Computed values

According to r2SCAN meta-GGA, Al6 Rh5 (No. 71) has a DOS at E<sub>F</sub> of 0.29 per eV per atom. According to r2SCAN+rVV10, Ba3 P4 Si2 (No. 15) has a V<sub>zz</sub> at the Si nucleus of -2.21 ×10²¹ V/m² and a η<sub>Q</sub>(Si) of 0.92. According to r2SCAN shifted to the HSE06 gap, H4 Rb2 Sn1 (No. 11) has an index of refraction at 589 nm for light polarized 8° from the c-axis of 1.93, a RI at 589 nm (almost normal to the bc plane) of 2.04 and a real part of the refractive index for E ∥ b at 589 nm of 2.04. According to r2SCAN+U+rVV10, Cl3 Cu1 Na1 (No. 2) has an average net Bader charge per Na atom of 0.88 e, an average net Bader charge per Cu atom of 1.01 e and an average net Bader charge per Cl atom of -0.63 e. At the r2SCAN meta-GGA level, Ag2 Cu1 Mg5 (No. 55) shows a reflectance at a wavelength of 450 nm of 79 %, a reflectance at a wavelength of 550 nm of 82 %, a reflectance at a wavelength of 633 nm of 83 % and a reflectance at a wavelength of 650 nm of 83 %. At the r2SCAN shifted to the HSE06 gap+SOC level, PbLu2Te4 (P2/m) shows a calculated absorption onset energy minus bandgap of 0.37 eV, a photon energy at which the direct absorption coefficient reaches 10 μm⁻¹ of 2.13 eV, a linear absorption coefficient (direct transitions, 589 nm) of 9.3 per μm and an ideal solar cell efficiency for a 0.5 μm thick absorber with direct absorption only of 23.0 %. According to r2SCAN meta-GGA, Ba1 Cu5 La4 O12 (No. 83) has an energy above hull (E<sub>hull</sub>) of 6 meV per atom, an E<sub>coh</sub> of 5.55 eV/atom and a density of 6.92 g/cc. At the r2SCAN+SOC level, C<sub>14</sub>H<sub>14</sub>CdO<sub>8</sub> (No. 2) shows a VB spin splitting of 0.00 meV, a valence-band spin-splitting coefficient α of 0.00 eV Å, a spin splitting of the conduction band of 0.00 meV and a coefficient α of the linear-in-k spin splitting in the conduction band of 0.00 eV Å. According to r2SCAN+rVV10, Au1 Cu1 I6 K2 (No. 139) has an avg. Bader vol. (K) of 26.6 Å³, an avg. Bader vol. (Cu) of 14.3 Å³, an avg. Bader vol. (Au) of 22.1 Å³ and an avg. Bader vol. (I) of 47.6 Å³. At the r2SCAN meta-GGA level, Ba2Pt6GeB (R-3m) shows a C<sub>abs</sub>/V of a small sphere in water (400–700 nm) of 19 μm²/μm³ and a C<sub>abs</sub>/V of a small sphere in water (700–1350 nm) of 5.0 μm²/μm³. According to r2SCAN meta-GGA, Ag1 La2 N1 Ru1 (No. 123) (remark: metallic, and in good metals electrons carry most of the heat) has a B/G of 2.45, a longitudinal sound velocity of 4.52 km/s, a transverse sound velocity of 2.33 km/s, a mean sound speed of 2.61 km/s, a Debye characteristic temperature of 279 K and a minimal lattice thermal conductivity (k<sub>min</sub>) of 0.66 W m⁻¹ K⁻¹. At the r2SCAN meta-GGA level, Nb1 Ru1 Ta3 (No. 12) shows a V<sub>zz</sub> at the Nb nucleus of 4.78 ×10²¹ V/m², a η<sub>Q</sub>(Nb) of 0.24, an unsigned quadrupole coupling constant (QCC) of Nb of 37.0 MHz, a highest Nb NQR frequency of 6.13 MHz, a V<sub>zz</sub> at the Ru nucleus of -4.25 ×10²¹ V/m² and a η<sub>Q</sub>(Ru) of 0.01. According to r2SCAN meta-GGA, Mn1 Ru1 V4 (No. 123) has a lightness (L*) of 81, an a* value of 0.00, a CIELAB b* of 1 and a chroma C* of 1. According to r2SCAN meta-GGA, Fe1 Se1 Zr4 (No. 62) has a V/N of 19.6 A^3/atom. At the r2SCAN meta-GGA level, As2 N1 Zr6 (No. 12) shows a DOS at E<sub>F</sub> of 0.56 per eV per atom. According to r2SCAN meta-GGA, CaGe2 (P-3m1) has a K<sub>0</sub> of 57 GPa. According to r2SCAN meta-GGA, NaCuZnF6 (P-31c) has a V/N of 12.4 A^3/atom. At the r2SCAN meta-GGA level, Au1 Pt1 Rh1 Zn3 Zr3 (No. 174) shows a DOS at E<sub>F</sub> of 0.49 per eV per atom. At the r2SCAN meta-GGA level, Au4 Ca1 La3 (No. 139) shows a C<sub>abs</sub>/V of a small sphere in water (400–700 nm) of 35 μm²/μm³ and a C<sub>abs</sub>/V of a small sphere in water (700–1350 nm) of 7.1 μm²/μm³. At the r2SCAN meta-GGA level, Ni1 Pd1 Rh6 (No. 12) shows a V/N of 13.6 A^3/atom. At the r2SCAN meta-GGA level, Ca1 Fe6 Ge6 (No. 71) shows an orbital-resolved DOS at E<sub>F</sub> for Ca 3d (eV⁻¹ per Ca atom) of 0.15, an orbital-resolved DOS at E<sub>F</sub> for Fe 3d (eV⁻¹ per Fe atom) of 0.34, an orbital-resolved DOS at E<sub>F</sub> for Ge 4s (eV⁻¹ per Ge atom) of 0.018 and an orbital-resolved DOS at E<sub>F</sub> for Ge 4p (eV⁻¹ per Ge atom) of 0.097. At the r2SCAN meta-GGA level, As1 Ni12 Sn3 (No. 123) shows a hyperbolic window width of 0.00 eV and a mean imaginary part of the interband dielectric function from 800 to 2500 nm of 61. At the HSE06 hybrid DFT level, PaSe2BrCl (P-1) shows a calculated energy band gap of 1.97 eV. According to r2SCAN+rVV10, Sr2TeSe (R3m) has a second-order elastic constant C<sub>11</sub> of 67.1 GPa, a second-order elastic constant C<sub>12</sub> of 25.9 GPa, a second-order elastic constant C<sub>13</sub> of 22.7 GPa, a second-order elastic constant C<sub>33</sub> of 87.1 GPa, a second-order elastic constant C<sub>44</sub> of 24.7 GPa and a second-order elastic constant C<sub>14</sub> of -2.9 GPa.